DFT results

| Formula | Space group | Case | Functional | Remark | Result | lab value |
|---|---|---|---|---|---|---|
| InN | F-43m | (110) surface, 14.1 Å film | vdW-DF-cx | - | ionization potential 5.33 eV | - |
| MgAg2La | - | (110) film, about 10 Å thick (on the ordered crystal's own axes), with Y for the outermost La | r2SCAN meta-GGA | - | calculated band gap 0.00 eV | - |
| CsKCl$_2$ | P4/mmm | - | HSE06@PBE | - | calculated band gap 6.30 eV | - |
| SnS$_2$ | - | $\mathrm{Br_{S}}$ defect in a sheet, on 1 of 24 sublattice sites | r2SCAN meta-GGA | doubtful: the cell isn't fully relaxed | work function 5.19 eV | - |
| Cu3TeS3Cl | R3m | neutral Cu vacancy, 32-atom cell, from the pure elements | DFT (PBEsol) | - | formation energy 0.61 eV | - |
| In$_4$AsP$_3$ | P$\bar{4}$3m | - | DFT (PBE) | - | highest zone-centre vibration of the computed cell 296.7 cm⁻¹; energy of mixing from InP and InAs in the F-43m structure 5.574 meV/atom | - |
| Li2Ag2Sn2SbAs3 | Fmm2 | - | DFT (PBE) | - | volume 24.8 Å³/atom | - |
| NiAs-type BiNi | - | - | DFT (PBEsol) | - | density of states within about 0.2 eV of the Fermi level 0.627 states/eV per atom; mean Fermi velocity 6.264 10⁵ m/s | - |
| NaLi2Sc3N3Cl3 | Cm | - | r2SCAN meta-GGA | - | calculated band gap 3.88 eV | - |
| t-ZrO$_2$ | - | vanadium atom occupying a zirconium lattice site, on 1 of 8 sublattice sites | PBE0 | - | calculated gap between filled and empty levels 3.523 eV; net spin moment of the cell 1 μB; largest spin moment on one atom 0.973 μB | - |
| α-cristobalite SiO$_2$ | - | $\mathrm{Cu_{i}}^{×}$ defect, 24-atom simulation cell, O-rich chemical potentials | DFT (PBEsol) | - | formation energy 4.11 eV | - |
| Ti$_4$CoAl$_7$ | Pmmm | $\mathrm{Zn_{Al}}$ defect (site 2 of 5), 14.3% Zn-doped | DFT-LDA | not the ground state | density of states within about 0.4 eV of the Fermi level 0.724 states/eV per atom; net spin moment of the cell 0.001 μB; largest spin moment on one atom 0.000 μB | - |
| NaYAgIn | P4mm | (1 1 0) facet, 10.3 Å thick layer | r2SCAN meta-GGA | - | calculated band gap 0.00 eV | - |
| ZnCdTe$_2$ | I$\bar{4}$2d | (1 1 0) facet, 4.5 Å thick layer | DFT (PBEsol) | - | mean distance to the nearest neighbour 2.616 Å; distance between the film's outermost nuclei 2.958 Å; shortest distance between two atoms 2.562 Å | - |
| CaMgTe$_2$ | P3m1 | - | PET-OMAD-S (machine-learned potential) | - | elastic constant C44 3.37 GPa; Poisson's ratio (Hill average) 0.415; longitudinal speed of sound in a polycrystal 3.080 km/s; transverse speed of sound in a polycrystal 1.174 km/s; elastic Debye temperature 117.9 K | - |
| Co$_2$Au$_2$In$_3$Al$_3$ | Pm | - | LAK | doubtful: it includes the strain energy of another functional's geometry | formation energy -0.06 eV/atom | - |
| rock-salt LiI | - | (1 1 0) facet, 6.3 Å thick layer | HSE06@PBE | - | ionization potential 6.09 eV | LiI (Fm-3m): ionisation energy 7.3 eV (photoemission threshold) |
| Ge$_3$C | R3m | (11$\bar{2}$0) facet, 3.6 Å thick layer | DFT (PBEsol) | - | surface energy 0.57 J/m2 | - |
| Co$_3$Cu$_2$ | Immm | (0 0 1) facet, 6.1 Å thick layer | SevenNet-l3i5 (machine-learned potential) | - | surface energy 3.24 J/m2 | - |
| B3 AlAs | - | (1 1 0) facet, 10.1 Å thick layer | DFT (PBE) | - | ionization potential 5.32 eV | AlAs (F-43m): ionisation energy 6 eV |
| scheelite-type ZrGeO$_4$ | - | (0 0 1) facet, 7.9 Å thick layer | DFT (PBE) | doubtful: it includes the strain energy of another functional's geometry | surface energy 0.80 J/m2 | - |
| ZrTiN$_2$ | R$\bar{3}$m | $\mathrm{Nb_{Zr}}$ defect, on 1 of 7 sublattice sites | PET-OMat-S (machine-learned potential) | - | substitution energy 1.43 eV | - |
| TaCu | R$\bar{3}$m | (11$\bar{2}$0) facet, 5.5 Å thick layer | WC | doubtful | density of states within about 0.2 eV of the Fermi level 0.890 states/eV per atom | - |
| Hf5SiN8 | R-3m | - | DFT-LDA | doubtful: it includes the strain energy of another functional's geometry | formation energy -1.97 eV/atom | - |
| Sc$_2$TiSiO$_7$ | Cm | - | rigid-ion Morse (force field) | - | highest zone-centre vibration of the computed cell 1001 cm⁻¹; energy of mixing from Sc2Si2O7 and Sc2Ti2O7 in the C2/m structure 6.937 meV/atom | - |
| GaAlN$_2$ | P4/mmm | (1 1 0) facet, 18.6 Å thick layer | PBE0@PBE | - | electron affinity 2.80 eV | - |
| HfZr$_4$O$_{10}$ | I4/m | - | DFT (PBE) | - | lattice constant a 8.083 Å; lattice constant c 5.112 Å | - |
| BaSrZr$_2$O$_6$ | I$\bar{4}$2m | - | rigid-ion Morse (force field) | - | volume 14.5 Å³/atom | - |
| TiRh | R$\bar{3}$m | - | AM05 | - | calculated band gap 0.00 eV | TiRh (phase not stated): band gap 0 eV (a metal, no gap) |
| B1 AlN | - | (0 0 1) facet, 4.0 Å thick layer | rSCAN | doubtful: it includes the strain energy of another functional's geometry | surface energy 1.49 J/m2 | - |
| Ge$_3$SiO$_8$ | P2 | - | r2SCAN meta-GGA | - | lattice constant a 4.256 Å; lattice constant b 5.260 Å; lattice constant c 4.706 Å | - |
| Ti$_2$S$_2$TeSe | - | 2D slab | DFT (PBEsol) | - | mean distance to the nearest neighbour 2.470 Å; height between the outermost atoms 3.435 Å; mean distance from Se to its 3 nearest neighbours 2.567 Å; mean distance from Te to its 3 nearest neighbours 2.835 Å | - |